When an O atom (bonded to 1 In and 3 Ga at 1.88 to 2.33 Å) in a-InGaO (In:Ga = 1:2) (defect-free, quenched sample 3) is calculated with LAK on r2SCAN geometries (remark: such values missed their lab check; a learned potential made the glass), the ¹⁷O quadrupolar coupling constant C_Q is 1.85 MHz.

When an O atom (bonded to 1 Ga and 3 Zn; 2.95 Å from the defect) at an O vacancy holding one H (charge +1; as H on metal; the missing O was bonded to 2 Ga and 1 Zn; nearest metals Ga at 1.5 Å, Ga at 2.1 Å, Zn at 2.3 Å, Ga at 3.3 Å and Ga at 3.4 Å) in a-GaZnO (Ga:Zn = 1:1) is calculated with r2SCAN meta-GGA (remark: such values missed their lab check; a learned potential made the glass), the ¹⁷O quadrupolar coupling constant C_Q is 1.54 MHz and the asymmetry parameter η of the electric field gradient tensor is 0.39.

When an O atom (bonded to 4 In; to 3 In without the defect; 3.01 Å from the defect) at an O vacancy holding one H (charge +1; as H on metal; the missing O was bonded to 4 In; nearest metals In at 2.1 Å, In at 2.2 Å, In at 2.3 Å, In at 2.8 Å and In at 3.8 Å) in amorphous In-Ga-Zn-O (In:Ga:Zn = 4:1:1) is calculated with r2SCAN meta-GGA (remark: such values missed their lab check; a learned potential made the glass), the ¹⁷O quadrupolar coupling constant C_Q is 2.93 MHz and the asymmetry parameter η of the electric field gradient tensor is 0.56.

When an O atom (of a hydroxyl; neighbours Zn at 2.05 Å (which has 5 O), In at 2.15 Å (5 O), In at 2.21 Å (5 O); H at 0.995 Å; 0.99 Å from the defect) at interstitial H (charge -1; as a hydroxyl; nearest metals In at 2.5 Å, In at 2.5 Å, Zn at 2.5 Å, In at 2.6 Å and In at 2.7 Å) in amorphous In-Ga-Zn-O (In:Ga:Zn = 5:1:3) is calculated with HSE06 on r2SCAN geometries (remark: such values missed their lab check; a learned potential made the glass; it may ionize in a larger cell; metals trap two of the electrons, and in HSE06 such forms are almost never as stable as charge +1; includes a lasting rearrangement of the glass), the ¹⁷O quadrupolar coupling constant C_Q is -5.00 MHz and the asymmetry parameter η of the electric field gradient tensor is 0.47.